SiC2N4(111) on SrCaGe(001) by r2SCAN+rVV10 -> work of separation 1.64 J m⁻², shortest film–substrate distance 2.29 angstrom, interface dipole 0.34 eV
Nb3Au(111) on V2O5(001) by r2SCAN+rVV10 (remark: this method failed a lab check: work of separation) -> work of separation 3.94 J m⁻²